Computed values

Calculations on Fe$_{3}$Pt [Pm$\bar{3}$n] with r²SCAN yield a net moment of 2.33 μB/atom. Measurements on Fe3Pt (Cu3Au (L1_2) type, ordered, Pm-3m) find a saturation moment per atom of 2.2 μB (extrapolated to 0 K, magnetization).

Calculations on MgRhBi [Pnma] with r2SCAN+rVV10 yield a net moment of 0.00 μB/atom.

Calculations on Li$_{2}$Ge$_{2}$Te$_{3}$ [R$\bar{3}$m] with r2SCANh yield a net moment of 0.00 μB/atom.

Calculations on CuAuTe [Pnma] with r²SCAN yield a net moment of 0.00 μB/atom.

With r²SCAN, we obtain for Nb$_{7}$Bi [Pm$\bar{3}$] a net moment of 0.00 μB/atom.

Calculations on Bi$_{8}$SiF$_{6}$ [I4mm] with r²SCAN yield a net moment of 0.00 μB/atom.

With r2SCAN+D4, we obtain for GeAsSe [Pnna] a net moment of 0.00 μB/atom.

With r²SCAN, we obtain for Pd$_{5}$Au$_{2}$O$_{8}$ [C222] a net moment of 0.00 μB/atom.